LuYO2(O2) (Cm), Cl on O's site, site 2a at 0.59 0 0.78 by r2SCAN with HSE06 band edges => zero-phonon line energy E_ZPL for capture of an electron by the defect with charge 0 3.20 eV, Franck–Condon relaxation energy on electron trapping by the 0 charge state 1.49 eV, avg. phonon energy (e⁻ capture at q = 0) 51 meV, Huang–Rhys factor S (lower bound, electron capture, q = 0) 29.0, classical electron capture barrier for charge state 0 0.49 eV, luminescence peak if a centre of charge 0 captures an electron radiatively 1.71 eV
β-Ga2O3, C_{O}-Li_{i} associate by PBE0 (remark: C_O–Li_i(+5) may not be converged; the host may rearrange around C_O–Li_i(+4); the host may rearrange around C_O–Li_i(+5)) => charge-state transition level (5+/4+) referenced to the VBM 2.15 eV
CaAgP (P-62m, #189), Li_{Ca}, at the chemical potential limit most favorable to the defect by r2SCAN with HSE06 band edges => formation energy (E_F = E_g/2) 0.20 eV
CaNi2As2 (I4/mmm, #139), (103) face, top layer Ni, then As by r²SCAN => Ni surface-atom displacement along the outward normal, referenced to the slab center -0.44 Å